Calculated properties

At the DFT (PBEsol) level, the (0001) surface plane of trigonal Pr2O3 in #164 (5.9 Å film) (remark: doubtful) shows a density of states within about 0.2 eV of the Fermi level of 3.684 states/eV per atom.